manganese gallate (MnGa2O4) [I-4] by mBJ → net spin moment 0.71 μB/atom
NiAl4Pb [P4/mmm] by PET-OMat-S (machine-learned potential) (remark: without LO-TO splitting) → highest Γ-point phonon frequency 314 cm^-1
GeSc3Te2 [P-3m1] by r²SCAN → V/N 24.1 Å³/atom
CaO8Sc4Sr [F-43m], biaxial ε∥ = +2.25%, (110) plane by GGA-PBEsol → calculated minimum vertical band gap 3.823 eV
Ru2SiP [P4/mmm] by rev-vdW-DF2 → electronic DOS in a window of about ±0.2 eV centered on the Fermi energy 0.526 states/eV per atom
CsSeTeY [R3m] by PET-OMat-S (machine-learned potential) (remark: without LO-TO splitting) → highest Γ-point phonon frequency 182 cm^-1
AlLi2O4Rh [P2/m] by DD-r2SCANH → calculated minimum vertical band gap 4.486 eV
InLuNb2O8 [Cm] by r2SCAN+D3(BJ)-ATM → electron band mass 1.46 m0
Mg2S3Se2Sn3 [R-3m] by r²SCAN → heat of formation -0.81 eV per atom
As3Be2PSn2 [C2] by GGA-PBEsol (remark: doubtful) → average ε∞ 12.97, directionally averaged long-wavelength refractive index 3.602
MgSr2Zn [P4/mmm] by HSE → lowest optical phonon frequency at Γ (imaginary shown as negative) 76.24 cm^-1
NbWSi [Pnma] by SG4 → electronic DOS in a window of about ±0.4 eV centered on the Fermi energy 0.608 states/eV per atom
PdV2 [Fd-3m] by rSCAN → electronic DOS in a window of about ±0.2 eV centered on the Fermi energy 1.049 states/eV per atom
barium yttrium oxide (BaY2O4) [Cmcm] by GGA-PBEsol → electron band mass 0.60 m0
hexagonal tungsten mononitride [P-6m2], [0001]–[1-100] shear strain: +0.75% by GGA-PBEsol → lowest optical phonon frequency at Γ (imaginary shown as negative) 468.6 cm^-1
Cd3HgS2Te2 [P3m1] by SG4 → bulk modulus K 48 GPa
BaNi [P63/mmc] by LDA (remark: doubtful) → Fermi-surface average of vF 2.286 10⁵ m/s
cobalt phosphoselenide (CoPSe) [P213] by GGA-PBEsol → maximum zone-centre vibrational frequency of the computational cell 391.9 cm^-1
GaPd2Pt [Fmmm] by r²SCAN → theoretical density 13.36 g/cm^3, average distance from each atom to its closest neighbor 2.561 Å, lattice parameter a 7.440 Å, length of lattice vector b 7.730 Å, length of lattice vector c 8.262 Å, average of the 12 shortest interatomic distances from the Ga site 2.777 Å
BiGaO6Sr2 [C2/m], at the lattice parameters of Sr2AuBiO6 by DD-PBE0+SOC → calculated minimum vertical band gap 2.456 eV
PbSe4Sr3 [Pmmm] by GGA-PBEsol (remark: without LO-TO splitting) → highest Γ-point phonon frequency 156 cm^-1
zincblende zinc sulphide [F-43m], [110]–[001] shear strain: +4.5% by GGA-PBEsol → energy relative to the unstrained structure 5.928 meV atom⁻¹, shear component of the stress tensor 2.179 GPa
AuMgSe4Zn2 [I-42m], biaxial ε∥ = +2.4%, (001) plane by r2SCAN+SOC → V/N 24.6 Å³/atom
Hf3S3Se2Te [P3m1], biaxial ε∥ = +2.25%, (0001) plane by rVV10 → V/N 25.9 Å³/atom